Crystal & Space group & Case & Method & Remark & Result \\
\hline
Mo2Al & Cmcm & - & HSE06 & - & density of states within about 0.2 eV of the Fermi level 0.395 states/eV per atom; shear modulus (Hill average) 89.03 GPa; Young's modulus (Hill average) 235.2 GPa; Poisson's ratio (Hill average) 0.321; longitudinal speed of sound in a polycrystal 6.507 km/s; transverse speed of sound in a polycrystal 3.343 km/s \\
Co2 Ge1 Mn1 & #225 & -4.5% biaxial strain in the (001) plane, other dimensions held & PET-OMat-S (machine-learned potential) & without LO-TO splitting & highest zone-center phonon frequency 316 cm-1 \\
Cr1 Hf1 N3 W1 & #156 & - & HSE06 & - & lowest optical phonon at the zone centre (negative if imaginary) 111.8 cm⁻¹ \\
Hf2 Si1 & #140 & - & PET-MAD-S 1.6 (machine-learned potential) & without LO-TO splitting & highest zone-center phonon frequency 322 cm-1 \\
As1 B4 P2 Sb1 & #25 & at 15 GPa & PBEsol & - & lowest optical phonon at the zone centre (negative if imaginary) 132.5 cm⁻¹; mean lattice thermal conductivity at 300 K 252.3 W/(m K); mean lattice thermal conductivity at 300 K with a single isotope of each element 305.6 W/(m K) \\
Pt1 S1 & #131 & +2.25% shear strain between [110] and [001] & BEEF-vdW & - & energy relative to the unstrained cell 0.817 meV/atom; shear stress 0.594 GPa \\
Re2STe3 & P-3m1 & - & optPBE-vdW & - & formation energy 0.12 eV/atom \\
LiCu2Si & Fm-3m & at 5 GPa & WC & - & density of states within about 0.2 eV of the Fermi level 0.215 states/eV per atom; mean Fermi velocity 10.86 10⁵ m/s \\